Within r2SCAN+rVV10, a single Os adatom on Ta(110) is found to have a shortest interatomic distance to Ta at the equilibrium adsorption site (lowest in energy) of 2.43 angstrom, a z$_{ad}$ − z$_{top}$(clean) at the lowest-energy site of 1.68 angstrom, a net atomic charge from Bader analysis at the most stable site of -1.20 e and an adatom spin moment magnitude (Hirshfeld) at the preferred adsorption site of 0.00 μB.